{"compound": "clean GaSb(110)", "system": "reaction GaCl3(g) → GaCl2* + Cl* (dissociative adsorption; GaCl2 goes to the Sb atom and Cl to the Ga atom) at two bonded surface atoms (bare Ga and bare Sb), 1.58 nm² cell", "method": "r²SCAN+rVV10", "formed Ga-Sb bond length in the final state (FS) [Å]": 2.55, "formed Cl-Ga bond length in the final state (FS) [Å]": 2.20}